Calculated properties

low-density a-InGaZnO4 model with ρ = 5.53 g·cm⁻³, O atom (bonded to 3 In; to 3 In and 1 Zn without the defect; 2.70 Å from the defect) at an O vacancy (charge +2; the missing O was bonded to 3 In and 1 Zn; nearest metals In at 2.2 Å, In at 2.4 Å, In at 2.8 Å, In at 3.3 Å and Zn at 3.5 Å) | r2SCAN (remark: not checked against measurements; a learned potential made the glass; includes a lasting rearrangement of the glass; without the cell's charged background, about 0.2 eV higher per unit of positive charge; with the core hole its sign may differ) | initial-state O 1s binding-energy shift (relative to its element's mean in the defect-free film): -0.27 eV | initial-state O 1s binding-energy shift (relative to the same atom without the defect): -0.52 eV
amorphous In-Ga-O with In:Ga = 1:1, O atom (bonded to 1 In and 2 Ga; 3.72 Å from the defect) at interstitial H (charge -1; as H on metal; nearest metals Ga at 1.7 Å, In at 2.0 Å, Ga at 3.3 Å, In at 3.3 Å and In at 3.4 Å) | r2SCAN (remark: not checked against measurements; a learned potential made the glass; usually not the lowest form at this charge; without the cell's charged background, about 0.2 eV higher per unit of positive charge; with the core hole its sign may differ) | initial-state O 1s binding-energy shift (relative to its element's mean in the defect-free film): 0.00 eV | initial-state O 1s binding-energy shift (relative to the same atom without the defect): -0.06 eV